Calculated properties

1. intermetallic La₂Au₃Ga in No. 25: r²SCAN volume 24.0 Å³ per atom